compound, symmetry, system, method, result
hexagonal YTaN2, P63/mmc, compare: mixture, GGA-PBE, volume per atom (PBE) 12.18 A^3/atom; energy of formation calculated with the PBE functional -1.430 eV per atom
Ta3B8, Cmmm, -, r²SCAN, bulk modulus B 278 GPa
tetragonal LuYPd2Bi2, P-4m2, -, r2SCAN+rVV10, calculated density 10.26 g/cm^3; energy relative to the most stable decomposition products 1 meV per atom; cohesive energy 4.83 eV per atom; DOS at the Fermi level 0.01 per eV per atom
rhombohedral Cu2TiCl6, R-3, -, HSE, E_form -1.21 eV per atom